a shorted capacitor of tetragonal (P4mm) PbTiO3 (001) between TiN(001) electrodes, 17 cation planes thick, ending in TiO2, rock-salt TiN strained to fit the film, abrupt single-domain model by LDA on r2SCAN+rVV10 geometries (remark: the same calculation in HSE06 missed its lab check; the electrode is strained by up to 8.1%; sensitive to the k-mesh; carriers spilled into the film in r2SCAN+rVV10, so barriers and fields reflect a pinned band edge, not the interface) → electron barrier (interface that the polarization points away from) -0.03 eV, electron barrier (interface that the polarization points toward) -0.47 eV, hole barrier (interface that the polarization points away from) 1.56 eV, hole barrier (interface that the polarization points toward) 2.01 eV
reaction SiF2(a) → SiF(a) + F(a) on PtSi(011), Si termination, b < a < c axis convention by harmonic transition-state theory on rev-vdW-DF2 (remark: this method missed its lab check on barriers) → log10 of the forward rate constant in s⁻¹ (200 °C) 5.3, log10 of the forward rate constant in s⁻¹ (300 °C) 6.5, log10 of the forward rate constant in s⁻¹ (400 °C) 7.4, log10 of the backward rate constant in s⁻¹ (300 °C, per site at unit coverages) 4.1, log10 of the reaction probability per collision from the gas (300 °C) 0.0
CH3CH2CH2C* → CH3CH2CHC* + H* on the Al-terminated RuAl(100) surface by harmonic transition-state theory on r2SCAN+rVV10//rev-vdW-DF2 (remark: the same calculation in rev-vdW-DF2 missed its lab check on barriers) → log10 of the forward rate constant in s⁻¹ (200 °C) 7.4, log10 of the forward rate constant in s⁻¹ (300 °C) 8.3, log10 of the forward rate constant in s⁻¹ (400 °C) 9.0, log10 of the backward rate constant in s⁻¹ (300 °C, per site at unit coverages) 8.4
dissociation of adsorbed SiI2 into adsorbed SiI and I on the Co/Si-terminated CoSi(100) surface by rev-vdW-DF2 (remark: not checked against measurements) → reaction energy (each species adsorbed separately) 0.05 eV
gaseous Ni(CO)3(NMe3), name: tricarbonyl(trimethylamine)nickel by ωB97M-V//ωB97X-D3(BJ) → Ni 3d share of the orbital emptied by vertical ionization 71 %, C 2p share of the orbital emptied by vertical ionization 10 %, O 2p share of the orbital emptied by vertical ionization 6 %, N 2p share of the orbital emptied by vertical ionization 6 %, root-mean-square radius of the orbital emptied by vertical ionization 1.4 Å
a-SiO2 with F at an areal density of 4.1 × 10¹⁴ cm⁻², etch step (*O)2SiF2 + H(g) → (*O)SiHF2 + *O• (H• breaking the Si-O back bond, from the Si side), at a site with one Si that starts bonded to F at 1.56, F at 1.58, O at 1.60 and O at 1.61 Å, whose 1.60 Å bond breaks, 1.45 nm² cell by rev-vdW-DF2//r2SCAN+rVV10 (remark: not checked against measurements; one patch of a glass that a learned potential made; one site of one small amorphous model; the surface is metastable, as it has a lower form) → adsorption energy before reaction (negative if bound) -0.04 eV, reaction energy (from the separated reactants to the product) 1.71 eV
Pca2₁ HfO2 with 6.25% Gd on cation sites, compensated by vacancies on 1.56% of O sites, (111) film at +2% biaxial strain, one quasi-random Hf30Gd2O63 cell by DFT-LDA (remark: not checked against measurements) → lattice constant a 5.237 Å, lattice constant b 5.039 Å, lattice constant c 5.063 Å
the reaction MoO2Cl2(g) + 8 SiHCl3(g) → MoSi2(s) + 3 SiCl4(g) + 2 SiCl3OH(g) + SiCl2(g) + 6 HCl(g) by CCSD(T) with measured sublimation enthalpies and rev-vdW-DF2's formation energy of the solid → reaction enthalpy at 298 K 0.29 eV
Mo4O11 (P21/c) by r2SCAN+rVV10//rev-vdW-DF2 (remark: not checked against measurements; has imaginary modes; its phonons are doubtful) → harmonic enthalpy of formation at 298 K (from solid Mo and O2 gas at 1 bar) -2.109 eV/atom
surface-fluorinated α-Al2O3(0001), 15.3 F nm⁻², reaction Al* + 3 F* + CF3COOH(g) → Al vacancy + AlF2(CF3COO)(g) + HF(g) at a top Al atom (originally bonded to 3 O and 3 F), 1.37 nm² cell by rev-vdW-DF2//r2SCAN+rVV10 (remark: r2SCAN+rVV10 missed its lab check on which materials etch) → overall reaction energy per atom removed 3.85 eV
a vacancy of O at the 180° domain wall on (010) in polar orthorhombic (Pca21) ZrO2, with the tetragonal pattern reversed and the polar layers in register, which is locally Pbca, charge 0, defect at (0.25, 0.75, 0.25) of the non-polar parent's cell, 3-fold O site, one defect per 54 Å² of wall, wall moving with oxygen crossing the cation plane by LDA on r2SCAN+rVV10 geometries (remark: not checked against measurements) → barrier for the wall to step through the defect (easier direction) 0.585 eV, barrier for the wall to step through the defect (harder direction) 0.651 eV, highest overall climb for the wall to pass the defect (easier direction) 0.732 eV, highest overall climb for the wall to pass the defect (harder direction) 0.752 eV, barrier for the same area of wall without the defect 0.690 eV
indium gallium oxide (amorphous, 1 In per 2 Ga), O atom (bonded to 2 In and 1 Ga; 3.67 Å from the defect) at interstitial H (charge -1; as a hydroxyl; nearest metals Ga at 2.4 Å, In at 2.5 Å, In at 2.8 Å, Ga at 2.9 Å and Ga at 3.0 Å) by r2SCAN meta-GGA (remark: not checked against measurements; a learned potential made the glass; it may ionize in a larger cell; metals trap two of the electrons, and in HSE06 such forms are almost never as stable as charge +1; without the cell's charged background, about 0.2 eV higher per unit of positive charge; with the core hole its sign may differ) → initial-state O 1s binding-energy shift (relative to its element's mean in the defect-free film) -0.70 eV, initial-state O 1s binding-energy shift (relative to the same atom without the defect) -0.20 eV